DFT results

Formula	System	Functional	Remark	Result
amorphous SiO2 at a free-OH density of 1.4 nm⁻²	ligand transfer O* + SOF2 → O-SOF* + F*, which hands F to a top Si atom (originally bonded to 4 O), surface area of 1.45 nm² per cell	ωB97M-V//r²SCAN+rVV10	not checked against measurements; one patch of a glass that a learned potential made; the site is in a strained three-membered ring; the surface is metastable, as it has a lower form	adsorption energy before reaction (negative if bound) -0.49 eV; reaction energy (from the separated reactants to the product) -1.87 eV
β-Si3N4 (0001) surface with NH2 and NH densities of 6.0 and 6.0 nm⁻², respectively	reaction N-H* + Mn(EtCp)2 → N-Mn(EtCp)* + EtCpH (first ligand exchange), A = 1.50 nm² per surface cell	HSE06-D3(BJ)//r²SCAN+rVV10	not checked against measurements; the gas's spin state is unsure	adsorption energy before reaction (negative if bound) -0.66 eV; reaction energy (from the separated reactants to the separated products) 0.14 eV; reaction energy (from the separated reactants to the separated products, at the best site found) -0.64 eV; reaction energy (from the separated reactants to the adsorbed products, before desorption) -0.15 eV
otherwise H-terminated Ge(001)-(2×1)	reaction In(CH3)3(g) → In(CH3)2* + CH3* (dissociative adsorption) at the two atoms of one dimer (bare Ge and bare Ge), A = 2.56 nm² per surface cell	rev-vdW-DF2//r²SCAN+rVV10	not checked against measurements	adsorption energy before reaction (negative if bound) -0.65 eV; reaction energy (from the separated reactants to the product) -2.13 eV
Si(110) terminated by one H atom per outermost Si atom	reaction Si-H* + SiH3(NiPr2) → Si-SiH3* + HNiPr2 (ligand exchange on a hydrogen-ended surface), A = 1.25 nm² per surface cell	RPBE//r²SCAN+rVV10	not checked against measurements	adsorption energy before reaction (negative if bound) 0.29 eV; reaction energy (from the separated reactants to the separated products) 0.06 eV; reaction energy (from the separated reactants to the adsorbed products, before desorption) 0.43 eV; desorption energy of the gaseous product -0.37 eV